Computed values

crystal & space group & system & functional & remark & result \\
\hline
SrSnSe$_{2}$ & Cm, no. 8 & - & r²SCAN & - & CBM effective mass 0.23 mₑ \\
Na$_{2}$YBiTeSe$_{3}$ & Pm, no. 6 & - & mTASK & - & CBM effective mass 0.34 mₑ \\
CdSc2Zn & P4/mmm & - & PET-MAD-S 1.6 (machine-learned potential) & - & highest zone-center phonon frequency of the computed cell 231.1 1/cm \\
Ti$_{3}$InSi$_{2}$ & P4/mmm, no. 123 & - & HSE06 & - & computed energy gap 0.00 eV \\
LuGeBi & Cmcm & - & SevenNet-l3i5 (machine-learned potential) & - & isotropic shear modulus μ (Hill approximation) 19.23 GPa; Young's modulus E in the Hill approximation 52.55 GPa; Hill-averaged Poisson ratio 0.366; polycrystalline longitudinal elastic wave velocity v$_{l}$ 3.006 km/s; polycrystalline transverse sound velocity 1.382 km/s; Debye temperature Θ$_{D}$ from the average sound velocity 158.3 K \\
LaCo$_{2}$Ge$_{2}$ & I4/mmm, no. 139 & - & MACE-MPA-0 (machine-learned potential) & - & formation energy per atom -0.60 eV/atom \\
Li2Nb2Se3S & P3m1 & -1.5% uniaxial strain along [11-20] & PET-OMAD-S+D3(BJ) (machine-learned potential) & without LO-TO splitting & highest-frequency Γ mode without LO–TO splitting 411 1/cm \\
Nb$_{4}$CuGaC$_{2}$ & P$\bar{6}$m2, no. 187 & - & SevenNet-0 (machine-learned potential) & - & cell volume per atom 14.4 Å^3/atom \\
Mg$_{2}$CdHgZn$_{2}$Te$_{6}$ & P2, no. 3 & ε$_{biax}$ = +1.2% in the (001) plane & HSE06 & - & a 4.604 angstrom; lattice parameter b 10.31 angstrom; c lattice constant 7.451 angstrom; calculated density 5.907 g/cc; mean NN distance 2.774 angstrom; d$_{min}$(Mg–first shell) 2.815 angstrom \\
ScRhS & F$\bar{4}$3m, no. 216 & - & MACE-MPA-0 (machine-learned potential) & without LO-TO splitting & highest-frequency Γ mode without LO–TO splitting 175 1/cm \\
SnZnS2 & R-3m & - & N12 & - & density of electronic states g(E) within roughly 0.2 eV on either side of the Fermi level 0.061 states/eV per atom \\
InCuSb$_{2}$ & Cmmm, no. 65 & - & HSE06 & - & density of electronic states g(E) within roughly 0.2 eV on either side of the Fermi level 0.363 states/eV per atom \\